Computed values

We ran hybrid DFT (HSE06) on amorphous Si0.64Al0.28Sr0.08O1.78 (remark: a learned potential made the glass) and found that its calculated band gap including tail states is 5.648 eV.